| Compound | Space group | Case | Theory | Remark | Result |
|---|---|---|---|---|---|
| Na2CaCl4 | No. 12 | - | DFT (r2SCAN) | doubtful | m_e* 1.01 m₀ |
| 3R-InSe | - | -2% axial strain in the [1-100] direction | rVV10 | - | strain-induced change in total energy 1.902 meV atom⁻¹; σ (uniaxial, tension positive) -0.988 GPa |